An N atom (in C2H6N; bonded to 2 C, and to Ir of the surface) of the adsorbed product of the step Ta(NMe2)5 → Ta(NMe2)4* + NMe2* on uncovered (111) face of iridium (adsorbate coverage of 0.98 per nm²) was studied in RPBE ΔSCF on r²SCAN+rVV10 geometries (remark: its lab check passed, but had no case like this; the product may have lower forms), where its BE(N 1s) relative to the Fermi edge with single-line experimental calibration equals 397.56 eV.

Within harmonic transition-state theory on rev-vdW-DF2, N2O* decomposition to N2* + O* over Rh(111) in the presence of coadsorbed ethylcyclopentadienyl (EtCp) at 1.9 nm⁻² (periodic surface cell of 1.57 square nanometres) (remark: this method missed its lab check on clean surfaces' barriers; no saddle was found on the path) is found to have a log10 of the forward rate coefficient in s⁻¹ at 200 °C of 13.0, a log10 of the forward rate coefficient in s⁻¹ at 300 °C of 13.1, a log10 of the forward rate coefficient in s⁻¹ at 400 °C of 13.1, a log10 of the reverse reaction rate per site in s⁻¹ at unit coverages and 300 °C of -6.7 and a log10 of the probability of reaction per impinging gas molecule at 300 °C, provided the layer does not block it of 0.0.

Within HSE06 on r²SCAN geometries, an O atom (bonded to 1 In, 1 Ga and 2 Zn; 2.78 Å from the defect) at an O vacancy holding one H (charge -1; as H on metal; the missing O was bonded to 1 In, 1 Ga and 1 Zn; nearest metals In at 1.6 Å, Zn at 1.9 Å, Ga at 2.1 Å, Ga at 3.1 Å and Ga at 3.3 Å) in amorphous multicomponent oxide with In, Ga and Zn cations in a mole ratio of 1:2:1 (remark: such values missed their lab check; a learned potential made the glass; it may ionize in a larger cell; metals trap two of the electrons, and in HSE06 such forms are almost never as stable as charge +1; includes a lasting rearrangement of the glass) is found to have a ¹⁷O quadrupolar coupling constant C_Q of 3.54 MHz.

Within r2SCAN, an O atom (bonded to 2 Ga and 1 Zn; 2.91 Å from the defect) at an O vacancy holding one H (charge +1; as H on metal; the missing O was bonded to 1 Ga and 2 Zn; nearest metals Ga at 1.8 Å, Zn at 2.1 Å, Zn at 2.8 Å, Zn at 3.2 Å and Zn at 3.3 Å) in amorphous multicomponent oxide with In, Ga and Zn cations in a mole ratio of 1:1:4 (remark: such values missed their lab check; a learned potential made the glass) is found to have a ¹⁷O quadrupolar coupling constant C_Q of 4.82 MHz and an EFG asymmetry parameter η of 0.80.

Within HSE06 on r²SCAN geometries, a Zn atom (bonded to 4 O; 3.59 Å from the defect) at interstitial H (charge -1; as a hydroxyl; nearest metals Zn at 2.4 Å, Zn at 2.5 Å, Zn at 2.6 Å, Zn at 2.6 Å and Ga at 3.2 Å) in gallium zinc oxide (amorphous, 1 Ga per 2 Zn) (remark: such values missed their lab check; a learned potential made the glass; metals trap two of the electrons, and in HSE06 such forms are almost never as stable as charge +1; includes a lasting rearrangement of the glass) is found to have a ⁶⁷Zn C_Q of -51.6 MHz.

Within ωB97X-D3(BJ), the transition state of the gas-phase protolysis Sc(Me-amd)Cp2 + HI → Sc(Me-amd)CpI + CpH (singlet path; Me-amd: N,N'-dimethylacetamidinate) is found to have a forming H–C bond length of 1.50 angstrom and a MBO(H···C) for the bond being formed of 0.29.

An O atom (bonded to 3 In and 1 Zn at 2.11 to 2.23 Å) in indium zinc oxide (amorphous, 5 In per 1 Zn) (quenched sample no. 6, free of defects) was studied in LAK on r²SCAN geometries (remark: such values missed their lab check; a learned potential made the glass), where its ¹⁷O quadrupolar coupling constant C_Q equals 2.79 MHz.

Within r²SCAN+rVV10 with HSE06 band edges, interstitial B in Bi3SbTe6 in R-3m (an ordered alloy) (remark: a lower state may be missing; this method missed its lab check on levels) is found to have a zero-phonon line energy E_ZPL for capture of a hole by the defect with charge +2 of 0.36 eV, a relaxation energy for hole capture in charge state +2 of 0.28 eV, a mean phonon energy Eph for capture of a hole by the +2 charge state of 12 meV, a lower bound on the Huang–Rhys factor S for hole capture in charge state +2 of 23.5 and a classical barrier for nonradiative hole capture in charge state +2 of 0.01 eV.

Within PBEsol, polar orthorhombic ZrO2 (space group Pca2₁) (coherent (nucleation-free) switching via the tetragonal phase, (011) film, +1% biaxial strain) (remark: not checked against measurements) is found to have a transition-state energy for polarization switching, relative to the initial polar state of 45.0 meV per formula unit and a half of the polarisation reversal 2P_s along the c-axis of 51.9 μC cm⁻².

a vacuum-separated HfO2 (210) slab containing 3 cation planes and constructed from the antipolar orthorhombic structure (space group Pbca) (indexed with a = 10.0 Å, b = 5.2 Å, c = 5.0 Å, no adsorbates) was studied in one-shot HSE06 on r²SCAN+rVV10 orbitals and geometries (remark: not checked against measurements; it may have no barrier to the lower form; only metastable; the k-mesh can miss a band edge), where its electron affinity χ on the side with the higher vacuum level equals 1.98 eV.

Within r²SCAN-D4//ωB97X-D3(BJ), the gas-phase dissociative ionization e⁻ + YCl3(NMe3) → YCl2(NMe3) + Cl⁺ + 2 e⁻ (remark: not checked against measurements) is found to have a thermochemical threshold Eth(0 K) of 18.73 eV.

a cubic Co(1 1 1) slab in Fm-3m, #225 (unreconstructed surface) was studied in LDA on rescaled PBEsol geometries (remark: not checked against measurements), where its specific surface energy equals 2.7 J m-2. In experiments on Co (Fm-3m), the mean surface energy is 2.282 J/m² (high temperature, near melting point).

Within PBEsol ΔSCF on HSE06 geometries, a Si atom (bonded to 1 H at 1.48 Å, 2 Si at 2.35 Å and 1 Ge at 2.39 Å; bonded to the added H; 1.6 Å into the Si0.75Ge0.25 from the Si0.75Ge0.25/SiO2 interface at the channel's upper face) at a Si vacancy with added 2 H (charge -1; spin moment 1 μB; 2.5 Å into the Si0.75Ge0.25 from the Si0.75Ge0.25/SiO2 interface at the channel's upper face) in a stack of HfO2/SiO2/strained-Si0.75Ge0.25(001) stack (Si in-plane lattice parameter) (remark: atoms' shifts narrowly missed their lab check; one small model of the interface; the alloy is an ordered stand-in; the frozen core made Si's shifts 12% too large in test molecules) is found to have an initial-state component of the Si 2p binding-energy shift, referenced to the average peak position inside the pristine Si0.75Ge0.25 of -0.70 eV and a Si 2p CLS, final-state term (zero at the mean line inside defect-free Si0.75Ge0.25) of 0.29 eV.

Cleavage along a (100) plane doped with Zr at Mo sites in cubic Mo in Im-3m, #229 (Zr coverage 2.52 atoms nm⁻² or 1 per 4 primitive 1×1 cells, no net cell charge, cleavage through a 1.58 Å interlayer gap) was studied in r2SCAN (remark: r2SCAN probably overstates the clean faces' magnetism), where its decohesion energy for complete rigid separation equals 7.092 J m-2.

Within HSE06 ΔSCF on r²SCAN+rVV10 geometries, an Al atom (bonded to 3 O, and to O of the surface) of intact adsorbed Al(OiPr)3 on hydroxylated α-Al2O3(0001), with 15.3 bridging OH per nm² (coverage 0.73 per nm²) (remark: its lab check passed, but had no case like this; its calibration, in a metal, may not carry over) is found to have a BE(Al 2p3/2) relative to E_vac of the surface prior to adsorption (single-line experimental calibration) of 78.18 eV.

Within r²SCAN+rVV10, the reaction La-O + NH3 → La-NH2 + H-O of one molecule with one La-O bond in amorphous La2Hf2O7 (lowest found in a search over such bonds) (remark: this method missed its lab check on reaction energies; a learned potential made the glass; the search is unsure in glasses with a metal; the energy may include a settling of the glass) is found to have a ΔEr with respect to the isolated gas molecule and the empty glass host (exothermic if < 0) of -0.21 eV.

Within harmonic transition-state theory on RPBE//rev-vdW-DF2, the reaction Ru(dmpd)2* → Ru(dmpd)* + dmpd* on Ru(0001) precovered with 5.0 H per nm² (1.59 nm² cell, dmpd: 2,4-dimethylpentadienyl) (remark: the barrier may be far too high, as the path may not begin at the reactant's lowest pose; the search may have missed a lower arrangement of the layer; any barrier to entering the layer is left out; DFT didn't follow the whole path; the saddle is mainly another motion than the bond's breaking; may be too fast, as any rise to the separated fragments isn't counted) is found to have a log10 of the probability of reaction per impinging gas molecule at 300 °C, provided the layer does not block it of -23.3.

A P–P defect pair (P_Si–P_C) in 4H-SiC (4H polytype, charge +1, spin 1/2, on the hexagonal site of C and the quasi-cubic site of Si, about Cs symmetry, nucleus: Si with 4 C at 1.88 to 1.90 Å, 2.78 Å from the atom with the most spin) was studied in HSE06 (remark: this charge is never the stable one), where its integrated spin magnetization in the atom's Voronoi volume equals 0.045 electrons, its Np↑ − Np↓ in the atom's PAW sphere equals 0.002 electrons and its Nd↑ − Nd↓ in the atom's PAW sphere equals 0.010 electrons.

In on the Al site in hexagonal Ti2AlN in P63/mmc, #194 was studied in optB86b-vdW on r²SCAN geometries (remark: not checked against measurements), where its solution energy of In relative to bulk In and bulk Al equals 0.46 eV.

the aqueous cleavage of the Ta-O bond of TaO(OH)2-OTaO(OH)2 (a cluster model of Ta2O5) by HCl (3 further explicit waters, etchant at 1 mol/L, its parts already together, a path on which the metal first binds the new group) was studied in LC-ωPBE-D3(BJ)/SMD//B3LYP-D4 (remark: this method missed its lab check; rough, as its top isn't a saddle; the metal has fewer neighbors than in many solids, so may react far more easily than its film; the metal may hold too few waters; ωB97M-V's barriers on metals are below measured ones; forms with a further bridge, which can be much lower, were left out), where its free energy of activation ΔG_act (25 °C, max. rise from reactants or any prior minimum, even off-path) equals 66.1 kJ/mol and its log10(k_Eyring/s⁻¹) per bond at 25 °C with 1 mol/L pre-associated etchant equals 1.2.

the reaction NiCp2* → Ni(cyclo[CCHCHCHCH])(Cp)* + H* on Ni/Si-terminated NiSi(111) precovered with 2.6 N(CH3)2 per nm² (periodic surface cell of 1.54 square nanometres) was studied in harmonic transition-state theory on r²SCAN+rVV10//rev-vdW-DF2 (remark: the same calculation in rev-vdW-DF2 missed its lab check on clean surfaces' barriers; may be too fast, as any rise to the separated fragments isn't counted), where its log10 of the forward rate coefficient in s⁻¹ at 200 °C equals 9.3, its log10 of the forward rate coefficient in s⁻¹ at 300 °C equals 10.1 and its log10 of the forward rate coefficient in s⁻¹ at 400 °C equals 10.7.

Within r²SCAN molecular dynamics, the As primary knock-on atom (PKA) in cubic AlAs in F-43m, #216 (primary knock-on atom with 4 bonds to aluminum, 0 K simulation cell of 144 atoms, launched roughly 3° off [111] and 68° from head-on toward a bonded neighbor, launch line passing 2.1 Å from the aluminum atom 4.2 Å ahead) (remark: not checked against measurements; the damage lies in a narrow window, as a stronger kick left none; from the kinematics of one head-on collision with a free atom) is found to have a threshold Xe ion energy for any lasting displacement damage of 14.8 eV and a minimum incident electron energy to transfer the threshold displacement energy (any surviving defect) of 349 keV.

Within r2SCAN, an added Nb atom (bonded to 4 O at 1.80 to 1.98 Å; 2.5 Å into the amorphous SiO2 from the electrode's outer plane) at Nb on Si's site (2.5 Å into the amorphous SiO2 from the electrode's outer plane) in a stack of sandwich of non-crystalline SiO2 between ruthenium (0001) slabs enriched in oxygen by 1.1 atoms per nm² (remark: one small model of the interface) is found to have a Bader charge on Nb in the ground state of 2.57 e and an on-site electron population difference, core-hole state minus ground state, in bands within ~1 eV of EF of 0.47.

Within r²SCAN with semicore states, a Ga atom (bonded to 5 O at 1.83 to 2.18 Å) in indium gallium oxide (amorphous, 1 In per 5 Ga) (quenched sample no. 3, free of defects) (remark: such values missed their lab check; a learned potential made the glass) is found to have a ⁷¹Ga NMR quadrupolar coupling parameter C_Q of -21.4 MHz.